amorphous solid Ti₃₆Al₂₄N₄₀, melt-quenched by PBEsol (remark: a learned potential made the glass) → typical nearest Al–Al distance 2.66 Å, typical distance from Al to its nearest Ti neighbor 2.71 Å, typical distance from Al to its nearest N neighbor 1.93 Å, typical nearest Ti–Ti distance 2.78 Å, typical distance from Ti to its nearest N neighbor 1.98 Å, typical nearest N–N distance 2.71 Å